Relaxed structures from a DFT study of these cases:
- a Si dangling bond (backed by two Si and one O) with Sb in place of the Si near the interface of La-doped HfO2/SiO2 on Si(001)
- a Si dangling bond (backed by two Si and one O) near the interface of La-doped HfO2/SiO2 on Si(001)

They can include metastable forms and reference structures, such as a clean host or a free molecule. Learned potentials proposed many of the starting structures, and made any amorphous part.

A periodic cell (H3Hf29La4O128SbSi121, charge -2), relaxed in r2SCAN:
286
Lattice="10.8885 0 0 0 10.8885 0 -0.2157 0.2866 38.3443" pbc="T T T"
Si 7.348 1.514 0.169
Si 3.554 9.487 0.328
Si 9.274 3.953 0.499
Si 4.279 4.339 0.485
Si 1.653 7.024 0.468
Si 9.951 10.049 0.529
Si 0.695 0.952 0.644
Si 5.525 2.641 1.494
Si 5.306 8.352 1.555
Si 8.042 5.48 1.736
Si -0.006 8.213 1.661
Si 2.506 0.036 1.806
Si 8.25 0.106 1.808
Si 10.776 2.778 1.842
Si 2.791 5.531 1.848
Si 4.049 1.422 2.949
Si 6.713 4.057 3.049
Si 9.457 6.882 3.005
Si 6.735 9.615 2.98
Si 1.333 4.157 3.091
Si 4.091 6.978 3.118
Si 1.258 9.527 3.189
Si 9.447 1.492 3.267
Si 5.368 0.072 4.362
Si 2.71 2.772 4.386
Si 5.406 5.504 4.392
Si 10.819 5.526 4.393
Si 8.091 8.239 4.36
Si 10.818 0.055 4.497
Si 8.05 2.833 4.526
Si 2.682 8.229 4.498
Si 1.34 1.423 5.795
Si 6.69 1.421 5.805
Si 4.021 4.163 5.76
Si 9.469 4.193 5.805
Si 1.288 6.859 5.801
Si 6.776 6.858 5.762
Si 4.041 9.621 5.797
Si 9.428 9.58 5.787
Si 8.081 0.054 7.124
Si 5.351 2.808 7.14
Si 10.834 2.8 7.115
Si 2.653 5.493 7.126
Si 5.398 8.226 7.108
Si 10.814 8.242 7.131
Si 2.685 0.073 7.164
Si 8.123 5.539 7.163
Si 9.453 1.426 8.467
Si 4.012 1.451 8.526
Si 1.298 4.145 8.494
Si 6.742 4.154 8.495
Si 4.023 6.868 8.471
Si 9.477 6.9 8.52
Si 1.302 9.589 8.505
Si 6.742 9.586 8.493
Si -0.047 0.108 9.829
Si 5.405 0.088 9.832
Si 8.071 2.755 9.834
Si -0.037 5.527 9.832
Si 5.383 5.523 9.84
Si 2.665 8.203 9.841
Si 8.103 8.25 9.848
Si 2.622 2.784 9.86
Si 9.471 4.13 11.118
Si 4.006 4.138 11.179
Si 1.327 6.839 11.246
Si 6.75 6.884 11.207
Si 4.039 9.608 11.151
Si 9.46 9.651 11.166
Si 6.709 1.431 11.275
Si 1.279 1.453 11.265
Si 8.111 5.435 12.458
Si -0.058 8.289 12.469
Si 5.395 8.288 12.518
Si 2.713 10.96 12.52
Si 8.135 0.094 12.584
Si 5.268 2.782 12.607
Si 10.775 2.851 12.571
Si 2.679 5.422 12.6
Si 9.495 6.833 13.726
Si 4.06 6.881 13.841
Si 1.323 9.634 13.84
Si 6.708 4.151 13.872
Si 6.768 9.618 13.935
Si 9.429 1.518 13.978
Si 1.304 4.058 14.043
Si 3.9 1.426 14.069
Si 0.326 0.472 15.056
Si 0.243 5.861 15.091
Si 7.935 7.911 15.053
Si 2.49 8.043 15.097
Si 5.65 5.79 15.161
Si 5.618 0.315 15.254
Si 7.766 2.618 15.284
Si 1.986 2.171 15.377
O 1.357 6.963 15.595
O 6.812 6.871 15.666
O 6.695 1.456 15.771
O 8.861 8.384 16.343
H 5.047 5.216 16.396
H -0.079 10.862 16.393
O 10.462 5.446 16.537
O 3.188 8.57 16.502
O 5.035 10.506 16.638
O 8.214 3.413 16.669
O 2.035 2.346 17.08
Si 3.795 9.784 17.351
O 2.625 10.805 17.734
Si 8.899 8.321 17.929
Si 10.51 5.641 18.109
Si 8.142 3.968 18.169
Si 1.908 1.253 18.287
O 7.236 5.307 18.364
O 7.428 7.987 18.517
O 9.421 9.743 18.455
O 0.362 0.836 18.646
O 9.875 7.115 18.555
O 9.617 4.425 18.7
O 1.097 5.61 18.778
O 4.327 9.188 18.789
O 7.521 2.816 19.107
O 5.187 6.699 19.083
Si 6.811 6.633 19.181
Si 10.293 10.688 19.433
O 2.576 1.691 19.709
Si 4.27 7.857 19.729
O 5.712 0.995 19.88
O 2.797 7.23 20.014
O 3.194 4.662 20.131
Si 2.039 5.789 20.071
Si 6.555 2.296 20.277
O 0.299 9.577 20.269
O 9.346 0.578 20.457
O 5.58 3.58 20.678
O 7.273 6.677 20.739
O 2.849 9.9 20.885
O 5.083 8.462 21.025
Hf 4.735 10.592 21.027
O 0.581 3.109 21.265
Si 4.251 4.3 21.302
O 1.055 5.682 21.391
La 9.92 7.419 21.433
Si 1.386 9.793 21.494
Hf 2.12 1.952 21.633
O 7.431 2.107 21.638
O 9.486 5.011 21.603
O 8.456 9.177 21.658
Si 0.053 4.434 21.977
Hf 8.334 0.287 22.119
O 4.885 5.578 22.067
O 1.056 0.321 22.247
O 3.926 0.932 22.323
Hf 6.761 8.296 22.308
O 6.296 10.4 22.338
O 3.449 3.409 22.382
O 1.064 8.561 22.444
La 7.309 4.607 22.463
O 7.777 6.8 23.161
O 9.595 0.573 23.56
O 0.048 4.183 23.566
O 2.607 6.813 23.722
O 10.19 7.412 23.736
O 5.267 8.135 23.828
O 1.958 1.988 23.939
Hf 4.46 6.373 23.913
O 5.797 2.533 24.081
Hf 3.992 1.758 24.189
O 7.549 9.119 24.341
O 6.151 5.135 24.445
Hf 0.453 0.816 24.511
Hf 1.11 7.886 24.451
Hf 8.625 7.473 24.958
O 1.326 9.937 24.957
O 4.149 10.813 25.019
Hf 5.853 9.725 25.264
Hf 10.71 4.308 25.523
O 0.749 6.074 25.484
O 8.97 5.474 25.566
O 10.384 2.17 25.727
Hf 5.991 3.655 25.771
O 4.162 5.887 25.861
O 4.203 2.683 26.176
O 9.846 8.469 26.225
O 2.225 7.956 26.304
O 7.702 2.965 26.407
O 4.802 8.671 26.577
Hf 2.766 9.89 26.569
O 6.66 10.893 26.649
O 1.881 0.875 26.776
O 1.52 4.022 26.796
Hf 2.306 5.96 26.783
O 7.421 7.402 26.815
O 6.312 5.039 27.334
Hf 9.169 1.987 27.435
Hf 5.389 6.858 27.35
O 9.875 4.104 27.54
Hf 8.296 5.459 27.543
O 9.686 10.916 27.722
Hf 3.207 1.981 27.834
Hf 9.011 8.793 27.986
O 4.077 10.89 27.954
O 3.788 5.959 28.294
O 1.088 6.145 28.423
O 1.736 9.561 28.429
Hf 6.156 0.342 28.536
O 9.243 6.82 28.675
O -0.136 2.149 28.798
Hf 0.681 4.067 28.808
O 7.621 1.783 28.946
O 7.42 9.604 29.029
O 5.049 2.124 29.059
O 2.518 3.385 29.147
Hf 0.365 11.067 29.135
O 5.777 7.226 29.292
O 8.014 4.662 29.434
O 10.356 9.166 29.473
O 2.28 0.924 29.597
Hf 1.143 7.753 29.707
O 3.207 8.01 29.84
Hf 3.249 10.036 29.995
Hf 6.701 3.289 30.143
Hf 4.127 6.168 30.244
O 5.26 10.21 30.154
O 5.1 4.426 30.53
Hf 6.468 8.62 30.639
O -0.058 4.639 30.655
Hf 9.087 5.887 30.829
O 2.193 5.745 30.861
O 8.112 7.615 30.888
O -0.168 7.15 31.029
O -0.102 0.526 31.138
La 3.583 2.352 31.174
O 1.495 9.258 31.199
O 6.105 2 31.655
O 1.171 2.893 31.736
O 5.123 7.421 31.748
O 7.859 4.252 31.842
Si 1.339 4.664 31.826
O 3.355 10.889 31.879
La 9.77 8.974 31.996
Si 0.049 1.769 32.172
O 9.441 2.324 32.295
O 7.25 9.577 32.464
O 2.919 4.271 32.604
O 9.246 6.525 32.927
Si 8.482 3.372 33.065
Hf 2.294 9.69 33.089
O 0.644 5.233 33.157
Si 6.026 1.95 33.284
Si 4.632 7.42 33.316
O 3.101 7.916 33.339
O 4.821 3.021 33.618
O 0.535 1.29 33.662
O 4.789 5.846 33.741
O 5.763 0.441 33.798
Si 3.97 4.433 33.829
O 7.382 2.539 33.905
Si 10.131 5.603 33.893
O 0.298 9.701 33.868
Si 6.484 9.848 33.886
O 9.319 4.213 34.134
O 5.504 8.55 34.095
O 3.061 10.627 34.645
Si 0.04 11.064 34.777
O 9.417 0.522 35.23
O 7.404 9.885 35.222
O 3.305 4.435 35.266
O 10.479 6.196 35.34
Si 2.614 0.393 36.038
O 2.719 2.011 35.963
O 0.992 10.979 36.073
Si 2.48 3.558 36.348
O 0.946 4.086 36.272
Si 8.25 10.824 36.257
Si 0.099 5.422 36.68
O 7.257 0.99 37.019
O 3.47 10.655 37.262
O 9.064 9.968 37.365
O 9.711 4.986 37.541
O 0.985 6.497 37.467
H 0.85 1.782 37.668
O 3.061 3.83 37.801
O 4.996 5.662 37.986
O 8.051 3.115 38.197
O 2.418 8.489 38.224
Sb 6.421 7.055 38.269

A periodic cell (H3Hf29La4O128SbSi121, charge -1, net moment 1 μB), relaxed in r2SCAN:
286
Lattice="10.8885 0 0 0 10.8885 0 -0.2157 0.2866 38.3443" pbc="T T T"
Si 7.352 1.514 0.153
Si 3.554 9.494 0.307
Si 9.275 3.961 0.485
Si 4.276 4.335 0.465
Si 1.656 7.02 0.451
Si 9.949 10.045 0.508
Si 0.69 0.96 0.614
Si 5.526 2.64 1.481
Si 5.309 8.355 1.539
Si -0.003 8.212 1.648
Si 8.037 5.49 1.72
Si 2.5 0.046 1.785
Si 8.253 0.106 1.798
Si 10.776 2.78 1.828
Si 2.793 5.53 1.837
Si 4.044 1.427 2.936
Si 6.711 4.064 3.033
Si 9.454 6.886 2.992
Si 6.736 9.617 2.968
Si 1.332 4.159 3.078
Si 4.091 6.982 3.102
Si 1.257 9.536 3.172
Si 9.447 1.495 3.254
Si 5.366 0.074 4.352
Si 2.707 2.776 4.381
Si 5.404 5.511 4.386
Si 10.816 5.529 4.386
Si 8.09 8.242 4.354
Si 10.818 0.06 4.496
Si 8.049 2.835 4.517
Si 2.677 8.237 4.488
Si 1.341 1.427 5.791
Si 6.688 1.422 5.795
Si 4.019 4.168 5.753
Si 9.469 4.194 5.797
Si 1.286 6.863 5.791
Si 6.775 6.861 5.757
Si 4.04 9.624 5.788
Si 9.426 9.582 5.782
Si 8.078 0.057 7.122
Si 5.351 2.809 7.136
Si 10.832 2.802 7.114
Si 2.651 5.497 7.124
Si 5.396 8.229 7.106
Si 10.813 8.243 7.129
Si 2.685 0.074 7.161
Si 8.122 5.539 7.16
Si 9.451 1.428 8.465
Si 4.011 1.453 8.522
Si 1.296 4.149 8.492
Si 6.74 4.156 8.492
Si 4.022 6.87 8.47
Si 9.476 6.901 8.516
Si 1.301 9.592 8.502
Si 6.739 9.591 8.491
Si -0.05 0.107 9.83
Si 5.402 0.091 9.834
Si 8.07 2.758 9.838
Si -0.042 5.529 9.835
Si 5.379 5.521 9.842
Si 2.664 8.207 9.845
Si 8.1 8.251 9.848
Si 2.623 2.787 9.86
Si 9.47 4.131 11.123
Si 4.005 4.138 11.184
Si 1.324 6.841 11.245
Si 6.747 6.882 11.207
Si 4.04 9.612 11.154
Si 9.458 9.65 11.166
Si 6.706 1.433 11.277
Si 1.278 1.452 11.26
Si 8.107 5.435 12.471
Si -0.064 8.287 12.478
Si 5.395 8.287 12.526
Si 2.71 10.959 12.53
Si 5.266 2.784 12.619
Si 10.773 2.849 12.579
Si 2.677 5.423 12.608
Si 8.135 10.981 12.591
Si 9.491 6.832 13.738
Si 4.058 6.881 13.847
Si 1.313 9.637 13.845
Si 6.704 4.152 13.886
Si 6.77 9.616 13.942
Si 9.429 1.513 13.986
Si 3.903 1.421 14.081
Si 1.3 4.06 14.052
Si 0.319 0.467 15.076
Si 0.236 5.856 15.112
Si 7.939 7.914 15.076
Si 2.488 8.049 15.105
Si 5.643 5.79 15.18
Si 5.618 0.306 15.271
Si 7.769 2.62 15.304
Si 1.984 2.171 15.402
O 1.355 6.963 15.579
O 6.806 6.874 15.663
O 6.696 1.452 15.765
H 5.038 5.22 16.413
O 8.87 8.379 16.354
H -0.083 10.858 16.411
O 3.186 8.576 16.497
O 10.467 5.443 16.553
O 5.043 10.492 16.643
O 8.216 3.413 16.677
O 2.029 2.348 17.087
Si 3.796 9.78 17.366
O 2.633 10.817 17.714
Si 8.902 8.318 17.947
Si 10.514 5.636 18.131
Si 8.14 3.965 18.187
Si 1.91 1.25 18.303
O 7.237 5.306 18.362
O 7.426 7.98 18.51
O 9.424 9.743 18.459
O 0.363 0.827 18.637
O 9.877 7.111 18.561
O 9.619 4.415 18.706
O 1.104 5.604 18.787
O 4.323 9.174 18.788
O 7.517 2.807 19.109
O 5.188 6.697 19.089
Si 6.811 6.63 19.19
Si 10.3 10.684 19.445
O 2.579 1.687 19.715
Si 4.273 7.852 19.745
O 5.72 0.984 19.889
O 2.799 7.224 20.025
O 3.203 4.659 20.14
Si 2.045 5.782 20.087
Si 6.56 2.286 20.29
O 0.314 9.572 20.264
O 9.36 0.578 20.467
O 5.584 3.568 20.687
O 7.28 6.674 20.741
O 2.865 9.891 20.885
O 5.096 8.462 21.029
Hf 4.746 10.593 21.054
O 0.581 3.102 21.259
Si 4.259 4.293 21.314
O 1.056 5.671 21.399
La 9.925 7.413 21.457
Si 1.401 9.784 21.494
Hf 2.119 1.949 21.649
O 7.442 2.099 21.645
O 9.485 5.004 21.59
O 8.461 9.179 21.654
Si 0.047 4.422 21.977
Hf 8.35 0.282 22.136
O 4.902 5.568 22.076
O 1.068 0.309 22.246
O 3.929 0.937 22.331
Hf 6.773 8.293 22.317
O 3.448 3.41 22.392
O 1.075 8.549 22.437
O 6.305 10.401 22.362
La 7.319 4.597 22.484
O 7.802 6.801 23.155
O 9.613 0.563 23.573
O 0.026 4.167 23.563
O 2.623 6.806 23.708
O 10.202 7.413 23.748
O 5.277 8.132 23.829
O 1.957 1.988 23.936
Hf 4.473 6.368 23.918
O 5.792 2.559 24.077
Hf 3.994 1.767 24.201
O 7.559 9.115 24.341
Hf 1.13 7.873 24.447
Hf 0.467 0.81 24.537
O 6.177 5.153 24.46
Hf 8.633 7.473 24.966
O 1.341 9.921 24.952
O 4.158 10.817 25.015
Hf 5.859 9.729 25.26
Hf 10.711 4.299 25.525
O 0.768 6.056 25.471
O 8.98 5.475 25.571
O 10.382 2.166 25.736
Hf 5.989 3.668 25.78
O 4.169 5.869 25.861
O 4.204 2.685 26.177
O 9.847 8.467 26.235
O 2.236 7.942 26.303
O 7.7 2.974 26.411
O 4.805 8.672 26.571
Hf 2.77 9.882 26.564
O 6.662 10.898 26.646
O 1.885 0.876 26.737
O 1.523 4.007 26.802
Hf 2.311 5.945 26.785
O 7.424 7.4 26.819
O 6.312 5.041 27.347
Hf 9.164 1.986 27.439
Hf 5.39 6.86 27.351
O 9.876 4.101 27.54
Hf 8.298 5.456 27.544
O 9.681 10.913 27.728
Hf 3.193 1.982 27.826
Hf 9.005 8.792 27.99
O 4.068 10.892 27.95
O 3.789 5.958 28.294
O 1.085 6.139 28.418
O 1.726 9.563 28.419
Hf 6.15 0.346 28.532
O 9.241 6.815 28.682
O -0.142 2.145 28.803
Hf 0.676 4.063 28.812
O 7.614 1.783 28.947
O 7.414 9.607 29.028
O 5.04 2.126 29.055
O 2.515 3.384 29.149
Hf 0.354 11.063 29.146
O 5.772 7.231 29.292
O 8.017 4.656 29.433
O 10.348 9.164 29.479
O 2.269 0.924 29.586
Hf 1.137 7.749 29.698
O 3.2 8.012 29.834
Hf 3.245 10.038 29.98
Hf 6.696 3.291 30.14
O 5.254 10.213 30.149
Hf 4.123 6.17 30.243
O 5.095 4.428 30.532
Hf 6.463 8.625 30.634
O -0.062 4.639 30.658
Hf 9.083 5.89 30.821
O 2.188 5.748 30.858
O 8.106 7.618 30.888
O -0.169 7.148 31.027
O -0.107 0.528 31.149
La 3.58 2.354 31.164
O 1.487 9.261 31.191
O 6.101 2.003 31.655
O 1.171 2.895 31.737
O 5.117 7.426 31.747
O 7.853 4.259 31.843
Si 1.334 4.667 31.823
O 3.351 10.889 31.869
La 9.763 8.972 31.989
Si 0.047 1.776 32.176
O 9.442 2.335 32.304
O 7.242 9.584 32.461
O 2.916 4.276 32.603
O 9.243 6.538 32.926
Si 8.476 3.381 33.066
Hf 2.287 9.689 33.07
O 0.64 5.232 33.159
Si 6.023 1.956 33.282
Si 4.627 7.425 33.312
O 3.094 7.917 33.338
O 4.82 3.028 33.624
O 0.535 1.299 33.669
O 4.787 5.854 33.746
O 5.759 0.448 33.803
Si 3.97 4.439 33.822
O 7.38 2.542 33.907
Si 10.125 5.61 33.884
O 0.295 9.705 33.867
Si 6.473 9.853 33.878
O 9.307 4.227 34.14
O 5.495 8.556 34.097
O 3.061 10.629 34.631
Si 0.043 11.066 34.771
O 9.421 0.524 35.237
O 7.395 9.885 35.219
O 3.302 4.442 35.263
O 10.479 6.204 35.335
Si 2.614 0.393 36.018
O 2.721 2.011 35.966
O 0.993 10.978 36.074
Si 8.247 10.823 36.24
Si 2.477 3.56 36.332
O 0.939 4.08 36.271
Si 0.099 5.423 36.662
O 7.26 0.99 37.017
O 3.472 10.657 37.25
O 9.05 9.965 37.362
O 9.712 4.997 37.537
O 0.99 6.49 37.46
H 0.831 1.796 37.639
O 3.051 3.833 37.794
O 4.995 5.663 37.978
O 8.048 3.12 38.197
Sb 6.416 7.056 38.24
O 2.424 8.488 38.222

A periodic cell (H3Hf29La4O128SbSi121, charge +1, net moment 1 μB), relaxed in r2SCAN:
286
Lattice="10.8885 0 0 0 10.8885 0 -0.2157 0.2866 38.3443" pbc="T T T"
Si 7.353 1.512 0.116
Si 3.553 9.503 0.266
Si 4.264 4.339 0.428
Si 1.653 7.017 0.417
Si 9.272 3.975 0.455
Si 9.936 10.045 0.471
Si 0.68 0.969 0.565
Si 5.522 2.645 1.464
Si 5.312 8.359 1.51
Si -0.008 8.219 1.627
Si 2.49 0.06 1.748
Si 8.028 5.508 1.692
Si 8.248 0.106 1.785
Si 10.774 2.781 1.803
Si 2.788 5.533 1.824
Si 4.036 1.432 2.905
Si 6.73 9.618 2.941
Si 6.711 4.073 3
Si 9.45 6.889 2.965
Si 1.327 4.159 3.052
Si 4.093 6.988 3.067
Si 1.257 9.546 3.137
Si 9.446 1.498 3.223
Si 5.36 0.077 4.333
Si 8.088 8.247 4.34
Si 2.703 2.778 4.366
Si 5.403 5.515 4.374
Si 10.811 5.532 4.369
Si 10.818 0.063 4.486
Si 8.047 2.837 4.5
Si 2.673 8.243 4.468
Si 4.016 4.171 5.732
Si 6.773 6.867 5.739
Si 1.338 1.432 5.773
Si 6.685 1.424 5.771
Si 9.465 4.195 5.777
Si 1.283 6.867 5.767
Si 4.037 9.627 5.766
Si 9.424 9.585 5.763
Si 8.074 0.063 7.118
Si 5.349 2.81 7.131
Si 10.829 2.805 7.113
Si 2.648 5.503 7.118
Si 5.393 8.233 7.105
Si 10.812 8.244 7.125
Si 2.682 0.075 7.156
Si 8.118 5.54 7.155
Si 9.448 1.431 8.46
Si 4.009 1.454 8.511
Si 1.294 4.154 8.483
Si 6.737 4.156 8.484
Si 4.019 6.872 8.464
Si 9.474 6.9 8.507
Si 1.299 9.594 8.493
Si 6.735 9.597 8.484
Si -0.055 0.103 9.839
Si 5.398 0.093 9.847
Si -0.048 5.529 9.847
Si 2.623 2.792 9.866
Si 8.069 2.762 9.85
Si 5.372 5.518 9.852
Si 2.662 8.212 9.857
Si 8.097 8.252 9.857
Si 9.469 4.131 11.136
Si 4.002 4.136 11.195
Si 6.743 6.879 11.208
Si 4.038 9.615 11.165
Si 9.455 9.648 11.173
Si 6.704 1.435 11.284
Si 1.276 1.452 11.258
Si 1.321 6.842 11.25
Si 8.101 5.435 12.498
Si 5.396 8.286 12.548
Si 10.816 8.283 12.503
Si 5.263 2.785 12.649
Si 10.771 2.847 12.602
Si 2.675 5.422 12.631
Si 2.706 10.961 12.552
Si 8.134 10.98 12.613
Si 9.486 6.827 13.76
Si 6.698 4.154 13.91
Si 4.058 6.879 13.861
Si 1.299 9.643 13.857
Si 9.429 1.51 14.006
Si 6.774 9.613 13.957
Si 3.901 1.419 14.104
Si 1.299 4.058 14.07
Si 0.309 0.46 15.113
Si 0.229 5.849 15.15
Si 7.946 7.916 15.118
Si 2.487 8.058 15.12
Si 5.633 5.791 15.218
Si 5.62 0.297 15.301
Si 7.773 2.626 15.343
Si 1.978 2.17 15.446
O 1.354 6.966 15.554
O 6.797 6.879 15.661
O 6.698 1.449 15.757
H 5.025 5.223 16.446
O 8.889 8.373 16.369
H 10.783 10.84 16.437
O 3.186 8.591 16.488
O 10.482 5.436 16.58
O 8.218 3.42 16.692
O 5.056 10.47 16.651
O 2.023 2.358 17.103
Si 3.797 9.777 17.392
O 2.647 10.843 17.68
Si 8.909 8.316 17.978
Si 8.137 3.964 18.222
Si 10.524 5.628 18.172
Si 1.912 1.248 18.334
O 7.239 5.307 18.359
O 7.423 7.971 18.493
O 9.432 9.745 18.462
O 0.365 0.815 18.617
O 9.885 7.104 18.567
O 9.625 4.4 18.714
O 1.117 5.594 18.805
O 4.315 9.149 18.783
O 7.51 2.791 19.11
O 5.19 6.696 19.096
Si 6.811 6.629 19.206
Si 10.314 10.678 19.463
O 2.586 1.679 19.728
Si 4.276 7.847 19.774
O 5.735 0.964 19.904
O 2.805 7.215 20.045
Si 2.055 5.77 20.12
O 3.218 4.653 20.161
O 0.346 9.564 20.247
Si 6.568 2.27 20.314
O 9.384 0.579 20.482
O 5.591 3.548 20.703
O 7.296 6.676 20.741
O 2.897 9.869 20.883
O 5.122 8.464 21.034
Hf 4.767 10.597 21.102
O 0.582 3.095 21.246
Si 4.275 4.283 21.338
O 1.056 5.656 21.417
La 9.935 7.405 21.497
Si 1.428 9.77 21.489
O 9.482 4.996 21.559
O 8.472 9.184 21.647
Hf 2.114 1.951 21.681
O 7.464 2.088 21.656
Si 0.032 4.404 21.972
O 4.936 5.554 22.089
O 1.089 0.294 22.232
Hf 8.377 0.275 22.163
O 3.932 0.947 22.344
Hf 6.795 8.29 22.334
O 3.451 3.415 22.416
O 1.092 8.532 22.425
O 6.322 10.404 22.404
La 7.342 4.58 22.525
O 7.843 6.801 23.149
O 9.646 0.546 23.593
O -0.024 4.137 23.555
O 2.654 6.799 23.678
O 10.225 7.418 23.768
O 5.296 8.128 23.83
O 1.952 1.986 23.933
Hf 4.496 6.363 23.925
O 5.787 2.596 24.078
Hf 3.998 1.784 24.219
O 7.577 9.111 24.342
Hf 1.167 7.853 24.438
O 6.219 5.178 24.485
Hf 0.489 0.8 24.584
O 1.367 9.896 24.942
Hf 8.648 7.473 24.981
O 4.17 10.825 25.008
Hf 5.87 9.738 25.25
O 0.807 6.021 25.439
Hf 10.714 4.286 25.526
O 9 5.479 25.577
O 10.377 2.159 25.75
Hf 5.984 3.691 25.797
O 4.18 5.84 25.859
O 4.202 2.689 26.181
O 2.255 7.918 26.3
O 9.851 8.465 26.253
O 7.697 3 26.425
O 4.811 8.678 26.56
Hf 2.777 9.866 26.554
O 6.663 10.909 26.639
O 1.883 0.873 26.689
O 1.529 3.98 26.811
Hf 2.32 5.919 26.786
O 7.428 7.396 26.825
Hf 5.391 6.867 27.349
Hf 9.155 1.985 27.447
O 6.309 5.047 27.371
O 9.881 4.096 27.54
Hf 8.297 5.446 27.541
O 9.673 10.911 27.735
Hf 3.168 1.985 27.813
O 4.053 10.895 27.943
Hf 8.995 8.789 27.996
O 3.791 5.959 28.292
O 1.08 6.128 28.409
O 1.712 9.563 28.404
Hf 6.139 0.353 28.523
O 9.237 6.804 28.693
O -0.153 2.14 28.812
Hf 0.667 4.057 28.817
O 7.602 1.781 28.95
O 7.402 9.612 29.022
O 5.027 2.13 29.05
O 2.509 3.383 29.155
Hf 0.339 11.057 29.155
O 5.763 7.238 29.29
O 8.023 4.643 29.431
O 10.336 9.16 29.485
O 2.253 0.923 29.572
Hf 1.129 7.742 29.681
O 3.188 8.014 29.829
Hf 3.24 10.039 29.956
Hf 6.687 3.293 30.134
O 5.244 10.22 30.14
Hf 4.117 6.171 30.238
O 5.088 4.432 30.536
Hf 6.453 8.632 30.622
O -0.068 4.638 30.665
Hf 9.075 5.896 30.802
O 2.182 5.75 30.855
O 8.096 7.625 30.885
O -0.172 7.146 31.021
La 3.574 2.356 31.146
O -0.111 0.529 31.165
O 1.472 9.261 31.18
O 6.093 2.011 31.658
O 1.172 2.898 31.744
O 5.108 7.431 31.745
O 7.845 4.269 31.845
Si 1.327 4.672 31.818
O 3.345 10.883 31.855
La 9.753 8.973 31.971
Si 0.045 1.785 32.179
O 9.443 2.348 32.321
O 7.228 9.595 32.456
O 2.915 4.286 32.603
O 9.236 6.559 32.923
Hf 2.275 9.682 33.035
Si 8.469 3.395 33.066
O 0.636 5.232 33.162
Si 6.019 1.968 33.281
Si 4.618 7.432 33.305
O 3.083 7.918 33.338
O 4.82 3.039 33.642
O 0.533 1.313 33.681
O 5.754 0.462 33.817
Si 3.972 4.45 33.81
O 4.786 5.866 33.761
O 7.378 2.549 33.913
Si 10.116 5.622 33.864
O 0.29 9.706 33.871
Si 6.454 9.861 33.86
O 9.291 4.248 34.148
O 5.48 8.565 34.1
O 3.061 10.632 34.609
Si 0.049 11.066 34.76
O 7.381 9.882 35.213
O 9.43 0.527 35.257
O 3.296 4.455 35.26
O 10.479 6.217 35.324
Si 2.614 0.393 35.981
O 2.726 2.01 35.982
O 0.996 10.98 36.078
Si 8.24 10.816 36.208
Si 2.471 3.562 36.303
O 0.927 4.068 36.273
Si 0.096 5.421 36.625
O 7.26 0.988 37.011
O 3.478 10.661 37.23
O 9.016 9.95 37.36
O 9.712 5.016 37.528
O 0.994 6.474 37.45
H 0.81 1.819 37.598
O 3.033 3.84 37.785
O 4.996 5.674 37.978
O 8.038 3.13 38.2
Sb 6.415 7.064 38.183
O 2.429 8.485 38.222
